Simulation summary

- Ir2SnPb3 [Pn-3m]: HSE06 atomic volume 23.3 Å^3/atom